crystal; symmetry; case; functional; electron affinity (EA) [eV]
(010)-oriented CuCsS4 surface; P212121; terminated by S over S (out of CsS), Cs (out of CsS) and CuS, from the bulk band edges; r2SCAN+rVV10; 3.06
(100)-oriented ZnCdMg30O32 surface; P4/mmm; terminated by Mg6CdZnO8 over Mg8O8, from the bulk band edges; hybrid DFT (HSE06); 0.04